Q: What does TASK give for Cr substituting for Mo in molybdenum dinitride (P-6m2, no. 187) (1 in 12)?
A: The computed largest spacing between adjacent energy levels near the Fermi level is 0.972 eV and the computed gap between the highest occupied and lowest unoccupied levels is 0.972 eV.

Q: What does PBE0 give for a neutral native O interstitial in La₂ScAlO₆ (R3, no. 146) (30-atom cell)?
A: The computed largest spacing between adjacent energy levels near the Fermi level is 6.294 eV and the computed gap between the highest occupied and lowest unoccupied levels is 6.294 eV.

Q: What does DD-RSH-CAM give for W substituting for vanadium in NaCaVO₄ (Cmcm, no. 63) (1 in 4)?
A: The computed largest spacing between adjacent energy levels near the Fermi level is 3.529 eV, the computed gap between the highest occupied and lowest unoccupied levels is 0.000 eV, the net magnetic moment of the simulation cell (spin only) is 1 μB and the largest on-site spin moment is 0.593 μB.

Q: What does DFT-HSE06 give for In substituting for Zn (site 3 of 3) in Cd₃Zn₃S₄Te₂ (P3m1, no. 156) (1 in 12)?
A: The computed largest spacing between adjacent energy levels near the Fermi level is 1.178 eV and the computed gap between the highest occupied and lowest unoccupied levels is 0.000 eV.

Task: estimate the DFT-HSE06 result for a neutral H vacancy defect in Ba₄N₂HBr (R-3m, no. 166) (32-atom cell).
Answer: computed largest spacing between adjacent energy levels near the Fermi level 0.960 eV, computed gap between the highest occupied and lowest unoccupied levels 0.960 eV, net magnetic moment of the simulation cell (spin only) 1 μB and largest on-site spin moment 0.038 μB

Task: estimate the DD-r2SCANH result for Se substituting for S in AgHS (C2/m, no. 12) (1 in 16).
Answer: computed largest spacing between adjacent energy levels near the Fermi level 1.957 eV and computed gap between the highest occupied and lowest unoccupied levels 1.957 eV

Q: What does HSEsol give for a neutral F interstitial defect in MnTe₂S₆ (C2/m, no. 12) (27-atom cell)?
A: The computed largest spacing between adjacent energy levels near the Fermi level is 0.508 eV, the computed gap between the highest occupied and lowest unoccupied levels is 0.508 eV, the net magnetic moment of the simulation cell (spin only) is 10 μB and the largest on-site spin moment is 3.870 μB.

Task: estimate the GW (G₀W₀@r2SCAN) result for F substituting for O (site 2 of 4) in CaSbO₄ (P-1, no. 2) (1 in 16) (remark: doubtful).
Answer: computed largest spacing between adjacent energy levels near the Fermi level 2.051 eV